When interstitial N at the (211) twin boundary in θ-CuAl2 (A = 0.74 nm² per solute) is calculated with r2SCAN (remark: not checked against measurements), the minimum segregation energy over all sites, referenced to an interstitial site in bulk CuAl2 (negative = attractive) is -0.22 eV.